{"compound": "orthorhombic CaMgGe", "space_group": "Pnma, no. 62", "method": "DFT (r2SCAN)", "ΔHf [eV per atom]": -0.67}